According to MS-PBEl, LaScCS [No. 160] has a CBM effective mass of 0.49 m_e. According to r²SCAN, AlInSiS [No. 9] (remark: doubtful) has a CBM effective mass of 0.29 m_e. According to GGA-PBEsol, Al₃B₂As₅ [No. 44] (remark: doubtful) has a CBM effective mass of 0.30 m_e. At the HSE06 level, ScInO₃ [No. 33] shows a CBM effective mass of 0.37 m_e. At the r²SCAN level, Sn4Se7S [R3m] shows a CBM effective mass of 0.35 m_e. At the EV93 level, MgCu2SiS2TeSe [P1] shows a CBM effective mass of 0.25 m_e. At the r2SCAN+rVV10 level, Tl₂Ga₂S₃Se [No. 8] shows a CBM effective mass of 0.67 m_e. At the GGA-PBEsol level, LiGaC [No. 216] shows a CBM effective mass of 0.30 m_e.